[PBEsol] Sn-for-Ti substitution at the (113) twin boundary of C54-TiSi2, 1.4 solute atoms per nm², with a the shortest axis and c the longest (remark: not checked against measurements): segregation energy from the same sort of site in bulk TiSi2 (negative if bound) (most stable site) = -1.93 eV